[rev-vdW-DF2] O in place of one Si atom 0.3 Å below the Si-terminated C49-TiSi2(021) surface, axes a < c < b, O relaxes off the site (remark: the real surface would probably be partly covered by its own adatoms): height h of O above the top atoms of the bare surface = 0.07 Å, off-center displacement of O = 1.97 Å, distance between O and the closest Si atom = 1.71 Å, distance between O and the closest Ti atom = 2.13 Å, O Bader charge = -1.42 e, maximal displacement magnitude among host atoms = 0.20 Å
[rev-vdW-DF2] O at a subsurface interstitial site of Cu(110), 1.8 O atoms/nm², lowest-energy site within 2.15 Å below the surface: height h of O above the top atoms of the bare surface = -2.27 Å, distance between O and the closest Cu atom = 1.96 Å, O Bader charge = -1.07 e
[rev-vdW-DF2] substitutional O at a lattice site 4.0 Å below the ferromagnetic Ni(111) surface, O displaced from the lattice site after relaxation: height h of O above the top atoms of the bare surface = -3.72 Å, off-center displacement of O = 0.85 Å, distance between O and the closest Ni atom = 1.88 Å, O Bader charge = -0.85 e, change in the slab's magnetic moment = -0.3 μB, maximal displacement magnitude among host atoms = 0.06 Å
[rev-vdW-DF2] O-substituted Al₃Ta(110) (Al-terminated, one Al → O, site depth 5.3 Å), O displaced from the lattice site after relaxation: height h of O above the top atoms of the bare surface = -3.84 Å, off-center displacement of O = 2.10 Å, distance between O and the closest Al atom = 1.90 Å, distance between O and the closest Ta atom = 2.09 Å, O Bader charge = -1.77 e, maximal displacement magnitude among host atoms = 0.17 Å
[rev-vdW-DF2] O in place of one Al atom in the top plane of the Al/Sc-terminated Al3Sc(111) surface, O relaxes off the site (remark: metastable, as a structure with a displaced host atom lies lower): height h of O above the top atoms of the bare surface = -0.11 Å, off-center displacement of O = 1.50 Å, distance between O and the closest Al atom = 1.79 Å, distance between O and the closest Sc atom = 1.99 Å, O Bader charge = -1.49 e, maximal displacement magnitude among host atoms = 0.52 Å